Calculated properties

When the orthorhombic ordered Hf₀.₅Ti₀.₅GeSi (110) surface (space group F222) (8.7 Å thick) is calculated with PBE, the E_vac − E_F is 4.01 eV.

We ran rVV10 on a 2D sheet of hexagonal BP (space group P6₃/mmc) (N = 2 layers) and found that its hole effective mass m_h* harmonically averaged over directions is 0.141 m₀.

When a neutral Y vacancy (site 2 of 2) in rhombohedral Sc₂Y₂AlN₅ (space group R3m) (30-atom simulation cell) is calculated with B3LYP, the calculated widest gap in the density of states around E_F is 1.116 eV, the calculated ε(lowest unoccupied) − ε(highest occupied) is 0.000 eV and the maximum site-projected spin moment is 0.195 μB.

When beta-Sn3N4 (space group P63/m) is calculated with PBE+D3(BJ) (remark: doubtful), the C11 is 103.8 GPa, the C12 is 142.2 GPa, the C13 is 66.34 GPa, the C33 is 235.8 GPa and the C44 is 35.41 GPa.